DFT results

the reaction MoCp2* + H* → Mo(Cp)* + CpH* on Mo(111) was studied in RPBE//rev-vdW-DF2 (remark: the saddle is only one stage's, and another may be higher; DFT didn't follow the whole path), where its activation barrier from the separately adsorbed reactants equals 1.39 eV.

Within RPBE//rev-vdW-DF2, the reaction Ru(Me-amd)2(CO)2* + H* → Ru(Me-amd)(CO)2* + HMe-amd* on Ru(10-15) (HMe-amd: N,N'-dimethylacetamidine, Me-amd: N,N'-dimethylacetamidinate) (remark: a lower path, on which other bonds change too, may exist; only an estimate, as no saddle converged; further bonds break past the saddle) is found to have an activation barrier from the separately adsorbed reactants of 1.06 eV.

the reaction Rh(acac)2* + O* → Rh(acac)* + CH3C(O)2CHC(CH3)O* on Rh(111) (acac: acetylacetonate) was studied in optB88-vdW//rev-vdW-DF2 (remark: the same calculation in rev-vdW-DF2 missed its lab check; close to its periodic image, so may depend on the cell's size; DFT didn't follow the whole path), where its activation barrier from the separately adsorbed reactants equals 2.20 eV.

Within r²SCAN+rVV10//rev-vdW-DF2, the reaction IrF6* + Si* → IrF5* + SiF* on Ir(111) (remark: the same calculation in rev-vdW-DF2 missed its lab check) is found to have an activation barrier from the separately adsorbed reactants of 0.47 eV.

Within r²SCAN+rVV10//rev-vdW-DF2, the reaction WCl5* + Al* → WCl4* + AlCl* on W(110) (remark: the same calculation in rev-vdW-DF2 missed its lab check; only an estimate, as no saddle converged) is found to have an activation barrier from the separately adsorbed reactants of 0.18 eV.

the OCHNCHO + O → OCHNCO + OH reaction with all species adsorbed on Cu(111) was studied in optB88-vdW//rev-vdW-DF2 (remark: the same calculation in rev-vdW-DF2 missed its lab check), where its activation barrier from the separately adsorbed reactants equals 1.58 eV.